## Cl5NiRb2 (I4mm, No. 107), (100) surface, d_slab = 17.6 Å
vdW-DF2 results
largest spin moment on one atom: 0.662 μB

## SSe2Zn3 (Cc, No. 9)
HSE06 results
lattice constant a: 6.868 Å
lattice constant b: 11.90 Å
lattice constant c: 6.865 Å
density: 4.849 g/cm³
mean distance to the nearest neighbour: 2.392 Å
β of the conventional cell: 109.4 °

## Hf2N4TiZr (P4/mmm, No. 123), C(N) center (next to 4 Hf and 2 Zr), site fraction 1/16
HSE06 results
density of states within about 0.4 eV of the Fermi level: 0.312 states/eV per atom

## O4TiV (P21/m, No. 11), (010) surface, d_slab = 9.2 Å
r2SCAN results
ionization potential: 5.31 eV

## Mo2O8W (P-3m1, No. 164), isolated sheet, 1-layer-thick film
LDA results
work function: 6.04 eV

## C2Ge3Si7 (Cm, No. 8), S(C) center (next to 2 Ge and 2 Si), site fraction 1/6
r2SCAN+SOC results
remark: doubtful: it includes the strain energy of another functional's geometry
substitution energy: -0.21 eV

## Al11Hf6HgNb12 (Amm2, No. 38)
PBEsol results
density of states within about 0.4 eV of the Fermi level: 0.700 states/eV per atom

## AlAuNb (I4mm, No. 107), (100) surface, d_slab = 8.9 Å
r2SCAN results
work function: 3.89 eV

## MoS3Se5W3 (P3m1, No. 156), neutral Va(S) center (site 3 of 3), 36-atom cell, chemical potentials of the pure elements
r2SCAN+D3(BJ) results
defect formation energy: 3.82 eV

## Pt2Sn (I4/mmm)
PBEsol results
volume: 19.0 Å³ per atom

## CaGa2LaPd4 (P-6m2, No. 187), (11-20) surface, d_slab = 10.9 Å
r2SCAN+SOC results
remark: doubtful: it includes the strain energy of another functional's geometry
surface energy: 1.13 J/m²

## Cd4HgMg2Se7 (R3m, No. 160), neutral Hg(Mg) center (site 2 of 2), 42-atom simulation cell
r2SCAN results
mean outward shift of the defect site's first shell of neighbours: 0.093 Å
largest shift of a host atom: 0.126 Å